First-principles data

crystal  system  theory  remark  result
amorphous SiO₂ with 4.1×10¹⁴ OH/cm²  reaction benzotriazole → C6H4N3* + H* (by N-H scission, opening one of the surface's Si-O bonds), lateral cell area: 1.45 nm²  r²SCAN+rVV10  one patch of a glass that a learned potential made; the slab has a lower form  length of the new H-O bond in the product 0.98 Å; length of the new N-Si bond in the product 1.81 Å
amorphous Al2O3 with 7.2 OH per nm²  reaction imidazole → N2C3H3* + H* (by N-H scission), 1.11 nm² cell  r²SCAN+rVV10  one patch of a glass that a learned potential made; the product is barely a minimum; the slab has a lower form  length of the new H-O bond in the product 1.01 Å; length of the new N-Al bond in the product 2.11 Å
native copper oxide modeled as Cu₂O(100) with 5.6 bridging OH nm⁻²  reaction AlMe3 → C3H8Al* + H* (by C-H scission; AlMe3 = trimethylaluminium), lateral cell area: 1.43 nm²  r²SCAN+rVV10  -  length of the new H-O bond in the product 0.96 Å; length of the new C-Cu bond in the product 1.90 Å